{"formula": "LaAuCuGa2", "sg": "P4/nmm", "case": "+1% biaxial strain in the (001) plane", "xc": "r2SCAN meta-GGA", "volume per atom [A^3/atom]": 19.6}
{"formula": "BaSiP2O8", "sg": "C2/m", "xc": "DFT (PBEsol)", "remark": "doubtful", "directional harmonic mean hole mass ⟨1/mh*⟩⁻¹ [m_e]": 2.094}
{"formula": "PdSiTe", "sg": "Pca2_1", "case": "+3% biaxial strain in the (100) plane", "xc": "r2SCAN meta-GGA", "energy difference ΔE with respect to the unstrained lattice [meV atom⁻¹]": 20.91, "average in-plane stress (tensile positive) [GPa]": 4.948}
{"formula": "SrCu6F8", "sg": "R-3", "case": "+2.25% biaxial strain in the (0001) plane, other dimensions held", "xc": "GW (G₀W₀@PBEsol)", "computed electronic band gap [eV]": 1.34}
{"formula": "K3Rb3H4Br2", "sg": "C2", "xc": "HSE06 hybrid DFT", "computed electronic band gap [eV]": 4.50}
{"formula": "Ni2Co4Al3", "sg": "P-3m1", "xc": "HSEsol", "computed electronic band gap [eV]": 0.00}
{"formula": "WMo3S2Te6", "sg": "Imm2", "case": "+0.5% biaxial strain in the (010) plane", "xc": "r²SCAN+rVV10", "volume per atom [A^3/atom]": 24.3}
{"formula": "Au4CuBi4", "sg": "I-42m", "case": "at 6 GPa", "xc": "DFT (PBEsol)", "electronic DOS in a window of about ±0.2 eV centered on the Fermi energy [states/eV per atom]": 0.439}
{"formula": "SnPb5Se5Te", "sg": "P3m1", "xc": "TASK", "remark": "doubtful", "directional harmonic mean hole mass ⟨1/mh*⟩⁻¹ [m_e]": 0.148}
{"formula": "Mo3Co2Cu3", "sg": "R32", "xc": "r2SCAN meta-GGA", "remark": "doubtful: a missing or small moment may come from starting with too little spin, or none", "volume per atom [A^3/atom]": 13.0}
{"formula": "VMoF6", "sg": "I4/mmm", "xc": "N12", "electronic DOS in a window of about ±0.4 eV centered on the Fermi energy [states/eV per atom]": 0.484, "spin polarization around the Fermi energy [%]": 95.59, "largest atomic spin magnetic moment [μ_B]": 2.194}
{"formula": "Ca8CoNi3", "sg": "Pm", "xc": "r2SCAN meta-GGA", "magnetic moment per atom [Bohr magnetons per atom]": 0.14}